Compound & Space group & Method & Remark & Result \\
\hline
LaMgCu2Zn2 & #164 & r2SCAN & elastically unstable & elastic tensor component C11 131 GPa; elastic tensor component C12 54.7 GPa; elastic tensor component C13 53.1 GPa; elastic tensor component C33 96.2 GPa; elastic tensor component C44 -4.1 GPa; elastic tensor component C14 4.7 GPa \\
Al2Se2S & #12 & r2SCAN+rVV10 & - & elastic tensor component C44 28.0 GPa; elastic tensor component C55 5.2 GPa; elastic tensor component C66 12.8 GPa; elastic tensor component C15 -0.8 GPa; elastic tensor component C25 0.0 GPa; elastic tensor component C35 -1.2 GPa \\
Cs2RhF6 & #139 & r2SCAN & - & elastic tensor component C11 27.6 GPa; elastic tensor component C12 13.1 GPa; elastic tensor component C13 12.7 GPa; elastic tensor component C33 26.8 GPa; elastic tensor component C44 7.1 GPa; elastic tensor component C66 6.5 GPa \\
LaYP2 & #166 & r2SCAN+rVV10 & - & elastic tensor component C11 152 GPa; elastic tensor component C12 42.8 GPa; elastic tensor component C13 56.2 GPa; elastic tensor component C33 143 GPa; elastic tensor component C44 68.7 GPa; elastic tensor component C14 18.7 GPa \\
LaMg4Ag & #189 & r2SCAN & - & elastic tensor component C11 62.0 GPa; elastic tensor component C12 30.9 GPa; elastic tensor component C13 41.0 GPa; elastic tensor component C33 64.6 GPa; elastic tensor component C44 36.4 GPa \\
La5MnOs3O16 & #2 & r2SCAN+U & - & elastic tensor component C44 68.7 GPa; elastic tensor component C55 74.0 GPa; elastic tensor component C66 68.5 GPa; elastic tensor component C14 3.7 GPa; elastic tensor component C15 7.4 GPa; elastic tensor component C16 -10.3 GPa \\
La5Cu4P4O4Cl2 & #139 & r2SCAN & - & elastic tensor component C11 173 GPa; elastic tensor component C12 47.1 GPa; elastic tensor component C13 61.8 GPa; elastic tensor component C33 104 GPa; elastic tensor component C44 41.0 GPa; elastic tensor component C66 55.0 GPa \\
BaSr8As6 & #148 & r2SCAN+rVV10 & - & elastic tensor component C11 69.7 GPa; elastic tensor component C12 31.1 GPa; elastic tensor component C13 31.0 GPa; elastic tensor component C33 22.2 GPa; elastic tensor component C44 30.4 GPa; elastic tensor component C14 0.0 GPa \\